DFT results

Crystal; Space group; Case; Method; Surface energy per unit area [J/m^2]
Ba3 O4 Sn1; P21/c, No. 14; (110) face; DFT-r2SCAN; 0.51